Calculated properties

crystal & symmetry & method & result \\
\hline
AgHgPO4 & Fdd2 & r2SCAN & P–O nearest-neighbor distance 1.53 Å; Hg–O nearest-neighbor distance 2.15 Å; Ag–O nearest-neighbor distance 2.21 Å \\
Ra2AuInO4 & P4/mmm & r2SCAN & Au–O nearest-neighbor distance 2.00 Å; In–O nearest-neighbor distance 2.11 Å; Ra–O nearest-neighbor distance 2.89 Å \\
strontium lanthanum indium nitride (Sr$_{2}$LaInN) & P4/mmm & r2SCAN+rVV10 & La–N nearest-neighbor distance 2.46 Å; Sr–N nearest-neighbor distance 2.68 Å; Sr–In nearest-neighbor distance 3.64 Å \\
Er(IO3)3 & P21/c & r2SCAN & I–O nearest-neighbor distance 1.80 Å; Er–O nearest-neighbor distance 2.24 Å \\